Task: estimate the r2SCAN result for TiFeZn (space group I4mm, tetragonal).
Answer: ΔHf -0.13 eV per atom

Q: What does r2SCAN give for LiAc₂HS₃ (space group Immm, orthorhombic)?
A: The ΔHf is -1.98 eV per atom.

Task: estimate the r2SCAN result for Pd₂CuAl₃ (space group P4/mmm, tetragonal).
Answer: ΔHf -0.68 eV per atom

Q: What does r2SCAN give for TaPdPt₃ (space group C2/c, monoclinic)?
A: The ΔHf is -0.58 eV per atom.

Task: estimate the r2SCAN+rVV10 result for Pd3AuTe6 (space group R3).
Answer: ΔHf -0.21 eV per atom

Q: What does r2SCAN give for Fe₃GaC (space group R3̄m, rhombohedral)?
A: The ΔHf is 0.03 eV per atom.

Q: What does r2SCAN+rVV10 give for FeSb2Se4 (space group C2/m)?
A: The ΔHf is -0.28 eV per atom.

Q: What does r2SCAN give for Mn₃Co₂₀B₆ (space group Fm3̄m, cubic)?
A: The ΔHf is -0.13 eV per atom.